Relaxed structures from a DFT study of Mg on Hf's site next to Sr on Hf's site in HfZrO4 (Pc); polar orthorhombic phase, Hf and Zr in alternate (001) planes

They can include metastable forms, forms that only their symmetry keeps from distorting, and reference structures, such as a clean host or a free molecule. Many lattices were held, and may come from another functional. Learned potentials proposed many of the starting structures, and made any amorphous part.

A supercell with the defect (22 Hf, 1 Mg, 96 O, 1 Sr and 24 Zr atoms, charge -1, net moment 1 μB), relaxed in HSE06:
144
Lattice="-5.2731 -10.1022 5.0861 -5.25 5.0511 -10.1482 5.2808 -5.0511 -10.1641" pbc="T T T"
Zr -0.148 -1.224 -17.718
O -1.239 -4.74 -16.57
O -1.399 0.186 -16.445
O -4.053 -7.939 -16.079
O -0.684 -2.162 -15.872
Sr -2.492 -6.316 -15.19
Hf 0.197 -3.905 -15.227
Hf -2.434 -1.182 -15.19
Mg -5.117 -9.263 -14.949
O -3.805 -0.14 -13.959
O -3.98 -5.127 -13.867
O -1.131 -4.794 -13.873
O -1.179 0.189 -13.932
O -4.537 -2.786 -13.456
O -4.49 -7.901 -13.368
O 0.757 -2.847 -13.409
O -1.925 -2.152 -13.375
O -1.836 -7.276 -13.091
Zr -5.395 -6.239 -12.706
Zr -0.143 -6.223 -12.655
Zr -2.77 -3.882 -12.689
Zr 2.516 -3.882 -12.703
Zr -0.145 -1.195 -12.68
Zr -2.783 1.212 -12.669
Zr -2.825 -8.927 -12.629
O -4.046 -10.295 -11.351
O -1.392 -9.921 -11.404
O -4.009 -5.255 -11.375
O 1.235 -5.192 -11.403
O 3.83 -4.917 -11.428
O -1.4 -4.837 -11.368
O -4.039 -0.175 -11.4
O -1.431 0.199 -11.385
O -5.963 -7.255 -10.86
O -3.338 -2.848 -10.889
O 2.036 -2.832 -10.888
O -5.977 -2.204 -10.879
O -3.329 -7.948 -10.757
O -0.677 -2.18 -10.847
O -3.343 2.197 -10.85
O -0.645 -7.167 -10.735
Hf 0.218 -8.88 -10.176
Hf -5.041 -3.87 -10.159
Hf -2.458 -11.28 -10.143
Hf -5.081 -8.93 -10.104
Hf -2.439 -6.236 -10.139
Hf 2.824 -6.219 -10.141
Hf 0.188 -3.881 -10.147
Hf -2.447 -1.173 -10.145
Hf -5.081 1.172 -10.126
O -1.201 -9.855 -8.916
O -3.835 -5.246 -8.876
O 1.418 -5.231 -8.891
O -6.472 -4.868 -8.923
O -1.19 -4.854 -8.873
O -3.815 -0.184 -8.888
O -6.463 0.13 -8.926
O -1.209 0.178 -8.877
O -3.806 -10.288 -8.837
O 3.995 -4.949 -8.808
O -1.862 -12.29 -8.358
O 0.726 -7.917 -8.366
O -7.189 -7.215 -8.36
O -4.521 -2.874 -8.387
O 0.76 -2.833 -8.393
O -4.568 -7.942 -8.278
O 3.345 -7.278 -8.341
O -1.958 -7.215 -8.293
O -7.215 -2.193 -8.317
O -1.911 -2.189 -8.35
O -4.575 2.134 -8.306
Zr -0.1 -11.207 -7.811
Zr -8.041 -3.973 -7.759
Zr -2.785 -8.927 -7.563
Zr 2.508 -8.937 -7.579
Zr -0.154 -6.255 -7.627
Zr -5.42 -6.233 -7.614
Zr -2.775 -3.875 -7.605
Zr 2.504 -3.904 -7.629
Zr -5.408 -1.188 -7.589
Zr -0.169 -1.192 -7.604
Zr -2.787 1.182 -7.607
O -1.477 -10.213 -6.356
O 1.08 -10.174 -6.449
O -9.21 -5.244 -6.373
O -6.697 -4.825 -6.358
O -4.116 -10.249 -6.288
O -4.033 -5.258 -6.337
O 1.222 -5.249 -6.336
O -1.392 -4.889 -6.33
O -3.981 -0.224 -6.318
O -1.392 0.184 -6.332
O -0.055 -12.554 -5.99
O -5.868 -2.302 -5.917
O 1.934 -7.917 -5.766
O -0.759 -7.316 -5.845
O -5.995 -7.209 -5.803
O -3.277 -2.901 -5.778
O 1.92 -2.864 -5.829
O -0.698 -2.198 -5.809
O -3.347 2.196 -5.796
O -3.344 -7.943 -5.742
Hf -5.149 -8.88 -5.051
Hf 0.175 -8.925 -5.05
Hf -7.745 -6.19 -5.067
Hf -2.447 -6.229 -5.075
Hf -5.054 -3.883 -5.076
Hf 0.193 -3.873 -5.072
Hf -2.438 -1.187 -5.062
Hf -2.636 -11.213 -4.973
O -1.29 -9.897 -3.851
O -3.908 -10.243 -3.78
O -3.824 -5.245 -3.814
O -6.485 -4.852 -3.83
O -1.19 -4.873 -3.83
O -3.81 -0.181 -3.807
O -1.174 0.182 -3.814
O -9.108 -5.335 -3.736
O -1.891 -12.299 -3.338
O -4.576 -7.902 -3.251
O -7.184 -7.246 -3.272
O -1.928 -7.208 -3.27
O -4.539 -2.861 -3.289
O 0.701 -2.857 -3.263
O -1.907 -2.18 -3.269
Zr -2.787 -3.86 -2.553
Zr -2.79 -8.88 -2.527
Zr -5.444 -6.205 -2.533
Zr -0.147 -6.209 -2.533
Zr -0.154 -1.157 -2.486
O -4.034 -10.291 -1.28
O -1.403 -9.926 -1.286
O -4.038 -5.227 -1.274
O -1.415 -4.857 -1.272
O -3.347 -2.839 -0.753
O -3.342 -7.917 -0.734
O -5.991 -7.229 -0.711
O -0.708 -2.187 -0.684
Hf -2.445 -11.304 -0.051
Hf -5.099 -8.928 -0.031
Hf -2.44 -6.228 -0.015
O -3.846 -10.311 1.199
O -3.83 -5.217 1.215
O -4.52 -7.908 1.694
